First-principles data

PbPd3S4 (space group Pmmm) | r²SCAN (remark: doubtful: it includes the strain energy of another functional's geometry) | E_form -0.35 eV per atom